With PBE, we obtain for GaAl₅P₆ [P31m, No. 157] an ε(0) of 10.8.